formula  symmetry  case  method  result
Pd₆SnZr  P4/mmm  tin-119 Mössbauer spectra  r2SCAN meta-GGA  Sn isomer shift δ (vs. CaSnO₃ or SnO₂) 1.72 mm/s; ΔE_Q(Sn) -0.07 mm/s; V_zz at the Sn nucleus 0.88 ×10²¹ V/m²; Sn-site field-gradient asymmetry parameter 0.00
Hf4InSn  Cmmm  119Sn Mössbauer spectrum  r2SCAN meta-GGA  Sn isomer shift δ (vs. CaSnO₃ or SnO₂) 1.67 mm/s; ΔE_Q(Sn) 0.94 mm/s; V_zz at the Sn nucleus -11.3 ×10²¹ V/m²; Sn-site field-gradient asymmetry parameter 0.02
SSnY₂  R3m  tin-119 Mössbauer spectra  r2SCAN meta-GGA  Sn isomer shift δ (vs. CaSnO₃ or SnO₂) 2.17 mm/s; ΔE_Q(Sn) 2.53 mm/s; V_zz at the Sn nucleus -30.5 ×10²¹ V/m²; Sn-site field-gradient asymmetry parameter 0.00
Fe₃Rh₄Sn  P4/mmm  tin-119 Mössbauer spectra  r2SCAN meta-GGA  Sn isomer shift δ (vs. CaSnO₃ or SnO₂) 1.29 mm/s; ΔE_Q(Sn) 0.21 mm/s; V_zz at the Sn nucleus -2.48 ×10²¹ V/m²; Sn-site field-gradient asymmetry parameter 0.00
PdScSn  P-62m  tin-119 Mössbauer spectra  r2SCAN meta-GGA  Sn isomer shift δ (vs. CaSnO₃ or SnO₂) 1.69 mm/s; ΔE_Q(Sn) 0.96 mm/s; V_zz at the Sn nucleus -10.3 ×10²¹ V/m²; Sn-site field-gradient asymmetry parameter 0.89
HgSn₂Sr₄  R-3m  tin-119 Mössbauer spectra  r2SCAN meta-GGA  Sn isomer shift δ (vs. CaSnO₃ or SnO₂) 1.88 mm/s; ΔE_Q(Sn) -0.06 mm/s; V_zz at the Sn nucleus 0.78 ×10²¹ V/m²; Sn-site field-gradient asymmetry parameter 0.00
Au₂InSn  Pm  tin-119 Mössbauer spectra  r2SCAN meta-GGA  Sn isomer shift δ (vs. CaSnO₃ or SnO₂) 2.41 mm/s; ΔE_Q(Sn) 0.37 mm/s; V_zz at the Sn nucleus -4.32 ×10²¹ V/m²; Sn-site field-gradient asymmetry parameter 0.43
In₂P₄SiSn  Fmm2  tin-119 Mössbauer spectra  r2SCAN meta-GGA  Sn isomer shift δ (vs. CaSnO₃ or SnO₂) 2.95 mm/s; ΔE_Q(Sn) 0.49 mm/s; V_zz at the Sn nucleus -5.94 ×10²¹ V/m²; Sn-site field-gradient asymmetry parameter 0.11
AgAs₄GeSn₂  I-42m  tin-119 Mössbauer spectra  r2SCAN+rVV10  Sn isomer shift δ (vs. CaSnO₃ or SnO₂) 2.26 mm/s; ΔE_Q(Sn) 0.07 mm/s; V_zz at the Sn nucleus -0.84 ×10²¹ V/m²; Sn-site field-gradient asymmetry parameter 0.00
F₈MoRbSn₂  P-1  tin-119 Mössbauer spectra  r2SCAN meta-GGA  Sn isomer shift δ (vs. CaSnO₃ or SnO₂) 3.61 mm/s; ΔE_Q(Sn) 1.49 mm/s; V_zz at the Sn nucleus -17.9 ×10²¹ V/m²; Sn-site field-gradient asymmetry parameter 0.13
Ag₂Ca₃Sn  P-3m1  tin-119 Mössbauer spectra  r2SCAN meta-GGA  Sn isomer shift δ (vs. CaSnO₃ or SnO₂) 1.96 mm/s; ΔE_Q(Sn) 0.02 mm/s
C₄H₁₀O₂SSn  Pnma  tin-119 Mössbauer spectra  r2SCAN+rVV10  Sn isomer shift δ (vs. CaSnO₃ or SnO₂) 1.37 mm/s; ΔE_Q(Sn) 3.65 mm/s; V_zz at the Sn nucleus -39.7 ×10²¹ V/m²; Sn-site field-gradient asymmetry parameter 0.84
AgIn2Sn  P-3m1  119Sn Mössbauer spectrum  r2SCAN meta-GGA  Sn isomer shift δ (vs. CaSnO₃ or SnO₂) 2.28 mm/s; ΔE_Q(Sn) -0.25 mm/s; V_zz at the Sn nucleus 3.05 ×10²¹ V/m²; Sn-site field-gradient asymmetry parameter 0.00
BiO₆SbSn  P-31c  tin-119 Mössbauer spectra  r2SCAN meta-GGA  Sn isomer shift δ (vs. CaSnO₃ or SnO₂) 0.16 mm/s; ΔE_Q(Sn) -0.49 mm/s; V_zz at the Sn nucleus 5.94 ×10²¹ V/m²; Sn-site field-gradient asymmetry parameter 0.00
Al₄Ba₂SnZn₃  P-4m2  tin-119 Mössbauer spectra  r2SCAN meta-GGA  Sn isomer shift δ (vs. CaSnO₃ or SnO₂) 1.94 mm/s; ΔE_Q(Sn) 1.01 mm/s; V_zz at the Sn nucleus -12.2 ×10²¹ V/m²; Sn-site field-gradient asymmetry parameter 0.00
Mg₃RhRu₂Sn₃  P-62m  tin-119 Mössbauer spectra  r2SCAN meta-GGA  Sn isomer shift δ (vs. CaSnO₃ or SnO₂) 1.64 mm/s; ΔE_Q(Sn) -0.93 mm/s; V_zz at the Sn nucleus 11.2 ×10²¹ V/m²; Sn-site field-gradient asymmetry parameter 0.15
Cl₆CuSnTl  P-31c  tin-119 Mössbauer spectra  r2SCAN+rVV10  Sn isomer shift δ (vs. CaSnO₃ or SnO₂) 0.92 mm/s; ΔE_Q(Sn) -0.02 mm/s; V_zz at the Sn nucleus 0.27 ×10²¹ V/m²; Sn-site field-gradient asymmetry parameter 0.00
CLa₄Sn₂  I4/mmm  tin-119 Mössbauer spectra  r2SCAN meta-GGA  Sn isomer shift δ (vs. CaSnO₃ or SnO₂) 1.85 mm/s; ΔE_Q(Sn) 0.65 mm/s; V_zz at the Sn nucleus -7.90 ×10²¹ V/m²; Sn-site field-gradient asymmetry parameter 0.00
ZnInGaSn  F-43m  119Sn Mössbauer spectrum  r2SCAN meta-GGA  Sn isomer shift δ (vs. CaSnO₃ or SnO₂) 2.71 mm/s; ΔE_Q(Sn) 0.00 mm/s
CaFeO₁₂P₃Sn  R3c  tin-119 Mössbauer spectra  r2SCAN meta-GGA  Sn isomer shift δ (vs. CaSnO₃ or SnO₂) -0.28 mm/s; ΔE_Q(Sn) -0.03 mm/s; V_zz at the Sn nucleus 0.31 ×10²¹ V/m²; Sn-site field-gradient asymmetry parameter 0.00
Au₄Ca₂Ga₃Sn  P-4m2  tin-119 Mössbauer spectra  r2SCAN meta-GGA  Sn isomer shift δ (vs. CaSnO₃ or SnO₂) 1.92 mm/s; ΔE_Q(Sn) 0.74 mm/s; V_zz at the Sn nucleus -8.92 ×10²¹ V/m²; Sn-site field-gradient asymmetry parameter 0.00
BaPt₄Sn₂  I4/mcm  tin-119 Mössbauer spectra  r2SCAN meta-GGA  Sn isomer shift δ (vs. CaSnO₃ or SnO₂) 1.47 mm/s; ΔE_Q(Sn) -0.88 mm/s; V_zz at the Sn nucleus 9.44 ×10²¹ V/m²; Sn-site field-gradient asymmetry parameter 0.89
Bi₂Se₄Sn  Cmcm  tin-119 Mössbauer spectra  r2SCAN+rVV10  Sn isomer shift δ (vs. CaSnO₃ or SnO₂) 3.68 mm/s; ΔE_Q(Sn) -1.55 mm/s; V_zz at the Sn nucleus 18.5 ×10²¹ V/m²; Sn-site field-gradient asymmetry parameter 0.21
Al₂Au₈Sn  C2/m  tin-119 Mössbauer spectra  r2SCAN meta-GGA  Sn isomer shift δ (vs. CaSnO₃ or SnO₂) 2.34 mm/s; ΔE_Q(Sn) 0.66 mm/s; V_zz at the Sn nucleus -7.32 ×10²¹ V/m²; Sn-site field-gradient asymmetry parameter 0.70